First-principles data

When the hexagonal yttrium selenide fluoride(11-20) surface in P6_3/mmc, No. 194 (thickness t = 3.9 Å) is calculated with HISS, the ionisation energy is 7.46 eV. When the trigonal BaIrGaO6(11-20) surface in P312, No. 149 (thickness t = 7.8 Å) is calculated with HSE, the ionisation energy is 6.91 eV. We ran GGA-PBEsol on the trigonal SrPb2Te3(11-20) surface in P-3m1, No. 164 (thickness t = 11.5 Å) and found that its ionisation energy is 4.39 eV. We ran r²SCAN on a 2D form of monoclinic Hf3Ti2S5Se5 in Cm, No. 8 (1 ML) and found that its ionisation energy is 5.87 eV. We ran r2SCAN+D3(BJ) on the orthorhombic dicopper trioxide(010) surface in Fdd2, No. 43 (thickness t = 14.9 Å) and found that its ionisation energy is 6.90 eV. We ran r²SCAN on the (010) surface of Cu2GeS3 in Fdd2 (16.7 Å film) and found that its ionisation energy is 5.18 eV. We ran AM05 on the (010) surface of AgIn2Te3I in Cm (8.9 Å film) and found that its ionisation energy is 4.76 eV. When the orthorhombic CsTlCu2Cl4(010) surface in I222, No. 23 (thickness t = 4.0 Å) is calculated with HSE, the ionisation energy is 6.71 eV. When the monoclinic CdZn2Se3(010) surface in Cc, No. 9 (thickness t = 6.1 Å) is calculated with HSE, the ionisation energy is 6.16 eV. When the (100) surface of BeZn3S4 in I-42m (10.5 Å film) is calculated with vdW-DF2, the ionisation energy is 6.71 eV. We ran r2SCAN+D3(BJ)-ATM on a 2D form of LaHI2 and found that its ionisation energy is 6.76 eV. We ran MS0 on the (001) surface of LiCaAs in Pnma (11.8 Å film) and found that its ionisation energy is 2.71 eV. When the (110) surface of AgAsO3 in C2/m (4.1 Å film) is calculated with TASK, the ionisation energy is 6.19 eV. We ran TASK on the (100) surface of BaSr3Sb2O in I4mm (5.0 Å film) and found that its ionisation energy is 1.79 eV. We ran HISS on the orthorhombic Bi3InTe6(110) surface in Cmc2_1, No. 36 (thickness t = 9.6 Å) and found that its ionisation energy is 6.02 eV. When the (110) surface of Sr2RuH6 in Fm-3m (5.3 Å film) is calculated with HISS, the ionisation energy is 5.07 eV.